Task: estimate the r2SCAN result for hexagonal ZnO (P63mc) in which Sb substitutes for 2.08% of the Zn (dopant concentration 8.8×10²⁰ cm⁻³) (periodic array of neutral dopants, at the undoped r2SCAN lattice, site symmetry 3m) (remark: not checked against measurements; another form is close in energy, and other methods may prefer it).
Answer: shift of the Fermi level relative to the conduction band edge due to spin-orbit coupling (rigid-band undoped host, same electron count) 0.000 eV

Q: What does r2SCAN give for InAs:Sn (F-43m, [Sn] = 1.1×10²¹ cm⁻³, 6.25% of the In sublattice) (periodic array of neutral dopants, at the undoped r2SCAN+rVV10 lattice) (remark: not checked against measurements)?
A: The shift of the Fermi level relative to the conduction band edge due to spin-orbit coupling (rigid-band undoped host, same electron count) is -0.004 eV.

Q: What does r2SCAN give for Si (Fd-3m) with Te on 1.85% of the Si sites (9.2×10²⁰ cm⁻³) (periodic array of neutral dopants, at the undoped r2SCAN lattice) (remark: not checked against measurements)?
A: The shift of the Fermi level relative to the conduction band edge due to spin-orbit coupling (rigid-band undoped host, same electron count) is 0.000 eV.

Q: What does r2SCAN give for crystalline germanium (Fd-3m) with 3.4×10²⁰ cm⁻³ of indium impurities occupying 0.781% of the lattice sites (periodic array of neutral dopants, at the undoped r2SCAN lattice, conduction band edge taken at L) (remark: not checked against measurements)?
A: The spin-orbit correction to the Fermi level's depth below the valence band maximum of the undoped host with rigid bands at the same hole density is 0.088 eV.